DFT results

fcc Kr (space group Fm-3m); r2SCAN+rVV10; mean Bader basin volume (Kr): 42.1 Å³
Ni2 Rh3 V3 (space group Pmmm); r2SCAN; mean Bader basin volume (V): 9.8 Å³; mean Bader basin volume (Ni): 12.0 Å³; mean Bader basin volume (Rh): 15.8 Å³
Ba3 Nb1 O9 V2 (space group Cm); r2SCAN+U; mean Bader basin volume (Ba): 20.4 Å³; mean Bader basin volume (Nb): 8.9 Å³; mean Bader basin volume (V): 7.5 Å³; mean Bader basin volume (O): 12.2 Å³
Na2 Ni1 S2 (space group Cmc2_1); r2SCAN; mean Bader basin volume (Na): 9.4 Å³; mean Bader basin volume (Ni): 15.4 Å³; mean Bader basin volume (S): 29.3 Å³
Mn1 S4 Sb2 (space group C2/m); r2SCAN+rVV10; mean Bader basin volume (Mn): 11.3 Å³; mean Bader basin volume (Sb): 23.8 Å³; mean Bader basin volume (S): 27.6 Å³
As2 Cu1 O7 Sr1 (space group P2_1/c); r2SCAN+U; mean Bader basin volume (Sr): 17.1 Å³; mean Bader basin volume (Cu): 10.5 Å³; mean Bader basin volume (As): 7.5 Å³; mean Bader basin volume (O): 15.2 Å³
Y7PtS5 (space group Cmcm); r2SCAN; mean Bader basin volume (Y): 16.8 Å³; mean Bader basin volume (Pt): 40.8 Å³; mean Bader basin volume (S): 27.0 Å³
Br1 Cs2 I5 Zr1 (space group I4mm); r2SCAN+rVV10; mean Bader basin volume (Cs): 40.0 Å³; mean Bader basin volume (Zr): 13.8 Å³; mean Bader basin volume (I): 48.9 Å³; mean Bader basin volume (Br): 41.2 Å³